r2SCAN molecular dynamics predicts that the recoil ejection of Si from the surface of originally bare β-Si3N4(10-10) where 2 N were replaced by 3 O at 3.0 per nm² (kick along the outward normal to the Si atom, which has 2 Si-N and 2 Si-O bonds to the surface and lies 0.88 Å below the highest atom, 1.32 nm² cell at 0 K, one trajectory after a recoil of 21.42 eV) has a local moment μ_Si (within atomic spheres, t = 41.48 fs) of 0.26 Bohr magnetons, a local moment μ_Si (within atomic spheres, t = 52.23 fs) of 0.35 Bohr magnetons, a local moment μ_Si (within atomic spheres, t = 64.78 fs) of 0.41 Bohr magnetons, a local moment μ_Si (within atomic spheres, t = 81.27 fs) of 0.47 Bohr magnetons and a local moment μ_Si (within atomic spheres, t = 99.15 fs) of 0.52 Bohr magnetons.